First-principles data

- TiN(111) slab with F adatoms filling all the positions that would continue the N sublattice, aniline adsorbed, A = 0.93 nm² per cell: transition-state theory on rev-vdW-DF2//r2SCAN+rVV10 (remark: not checked against measurements) common logarithm of k_des in s⁻¹ for the molecularly adsorbed species leaving intact at 150 °C 12.6
- orthorhombic Au3Rb2 (space group Immm), r2SCAN-relaxed structure, a < b < c: LAK + Boltzmann transport with a constant mean free path (remark: the same calculation in r2SCAN missed its lab check; so anisotropic that a polycrystal's value can lie far from the mean) low-field Hall coefficient R0 for H ∥ a at T = 295 K -6.81 ×10⁻¹⁰ m³/C, low-field ordinary Hall constant at 295 K for a field applied along the b direction (positive if hole-like) -7.17 ×10⁻¹⁰ m³/C, ordinary Hall coefficient R0 in the low-field limit (T = 295 K, H ∥ c, negative for electrons) 1.01 ×10⁻¹⁰ m³/C, ordinary RH at 295 K (low-field limit, directional average, negative if electron-like) -4.33 ×10⁻¹⁰ m³/C
- parallel bilayer of SnS2 on H-MoTe2 in AbA BcA stacking, stacking order: bottom → top, anions: uppercase, in-plane lattices: strained to match: rev-vdW-DF2 (remark: not checked against measurements; sensitive to the choice of valence shells) distance from the top atomic plane of the lower layer to the bottom atomic plane of the upper layer 3.108 angstrom
- Si(100)(2×1)-H, one H atop each dimer atom, etch step (*Si)2(*SiH)SnF + HF(g) + H2O(g) → (*Si)(*SiH)SnF2 + *SiH + H2O(g) (HF breaking the Sn-Si back bond, with H2O as the proton's relay; Sn in place of the reacting Si atom), surface area of 1.18 nm² per cell: rev-vdW-DF2//r2SCAN+rVV10 (remark: not checked against measurements) initial-state coadsorption energy E_coads for both molecules (negative values indicate binding) -1.05 eV, energy of the separated products relative to the separated reactants -0.05 eV, ΔE from separated reactants to adsorbed products, prior to desorption -0.52 eV, energy change on desorption of the gaseous product 0.48 eV